Computed values

ordered PbHf0.5Ti0.5O3 (P4/mmm)
functional: DFT-PBEsol
formation energy per atom: -2.47 eV per atom

RhSi (P21/c)
functional: PET-MAD-S 1.6 (machine-learned potential)
formation energy per atom: -0.82 eV per atom
experimental value: RhSi (P213): formation enthalpy -122.17 kJ/mol